[HSE06] C-type Y2O3, Fe on the Y site (Fe_Y), on the Y site with 6 O neighbours at a mean 2.28 Å, net spin 3 μB at charge +2 and 4 μB at charge +1 (remark: such values missed their lab check): relaxation energy (charge +2, from the geometry of charge +1) = 1.01 eV, Huang Rhys factor (charge +2, from the geometry of charge +1) = 24, effective phonon energy (charge +2, along the +2/+1 configuration coordinate) = 37 meV, relaxation energy (charge +1, from the geometry of charge +2) = 1.30 eV, Huang Rhys factor (charge +1, from the geometry of charge +2) = 34, effective phonon energy (charge +1, along the +2/+1 configuration coordinate) = 33 meV
[r²SCAN] monoclinic HfO2 (space group P21/c), Nb on Hf's site next to Si on Hf's site, net spin 0 μB at charge +1 and 1 μB at charge 0 (remark: such values missed their lab check): relaxation energy (charge +1, from the geometry of charge 0) = 0.83 eV, Huang Rhys factor (charge +1, from the geometry of charge 0) = 14, effective phonon energy (charge +1, along the +1/0 configuration coordinate) = 50 meV, relaxation energy (charge 0, from the geometry of charge +1) = 0.80 eV, Huang Rhys factor (charge 0, from the geometry of charge +1) = 14, effective phonon energy (charge 0, along the +1/0 configuration coordinate) = 48 meV
[HISS] wurtzite GaN, N monovacancy neighboring Mn on the Ga site (V_N–Mn_Ga), net spin 5 μB at charge 0 and 4 μB at charge -1 (remark: such values missed their lab check): relaxation energy (charge 0, from the geometry of charge -1) = 0.81 eV, Huang Rhys factor (charge 0, from the geometry of charge -1) = 28, effective phonon energy (charge 0, along the 0/-1 configuration coordinate) = 25 meV, relaxation energy (charge -1, from the geometry of charge 0) = 0.78 eV, Huang Rhys factor (charge -1, from the geometry of charge 0) = 25, effective phonon energy (charge -1, along the 0/-1 configuration coordinate) = 27 meV
[r²SCAN] HfZrO4 (space group Pc), interstitial H atom neighboring C on the O site (H_i–C_O), on the O site with 1 Hf + 2 Zr neighbours at a mean 2.11 Å, net spin 0 μB at charge +1 and 1 μB at charge 0 (remark: a lower electronic state was found; one charge is never the lowest (negative U); from an extrapolated curve; such values missed their lab check): relaxation energy (charge 0, from the geometry of charge +1) = 3.09 eV
[HISS] 4H-SiC, Si antisite on the C site neighboring Ge on the Si site (Si_C–Ge_Si), on the hexagonal site of Si and the quasi-cubic site of C, net spin 1 μB at charge +1 and 0 μB at charge 0 (remark: the same atoms are lower as another defect; such values missed their lab check): relaxation energy (charge +1, from the geometry of charge 0) = 0.37 eV, Huang Rhys factor (charge +1, from the geometry of charge 0) = 5.4, effective phonon energy (charge +1, along the +1/0 configuration coordinate) = 60 meV, relaxation energy (charge 0, from the geometry of charge +1) = 0.44 eV, Huang Rhys factor (charge 0, from the geometry of charge +1) = 5.8, effective phonon energy (charge 0, along the +1/0 configuration coordinate) = 69 meV
[r²SCAN] Si-I, substitutional Te neighboring substitutional In (Te_Si–In_Si), net spin 0 μB at charge +1 and 1 μB at charge 0 (remark: depends on the cell's size; such values missed their lab check): relaxation energy (charge +1, from the geometry of charge 0) = 0.03 eV, Huang Rhys factor (charge +1, from the geometry of charge 0) = 2.0, effective phonon energy (charge +1, along the +1/0 configuration coordinate) = 14 meV, relaxation energy (charge 0, from the geometry of charge +1) = 0.02 eV, Huang Rhys factor (charge 0, from the geometry of charge +1) = 1.7, effective phonon energy (charge 0, along the +1/0 configuration coordinate) = 12 meV
[r²SCAN] α-Al2O3 (space group R-3c), C on Al's site, net spin 0 μB at charge -1 and 1 μB at charge -2, in a metastable form at charge -1 (remark: it has rearranged away from the named sites; one charge is never the lowest (negative U); such values missed their lab check): relaxation energy (charge -1, from the geometry of charge -2) = 2.18 eV, relaxation energy (charge -2, from the geometry of charge -1) = 2.27 eV
[HSE06] tetragonal GeO2, Sc on the Ge site (Sc_Ge), net spin 1 μB at charge 0 and 0 μB at charge -1 (remark: from an extrapolated curve; such values missed their lab check): relaxation energy (charge 0, from the geometry of charge -1) = 0.89 eV, Huang Rhys factor (charge 0, from the geometry of charge -1) = 19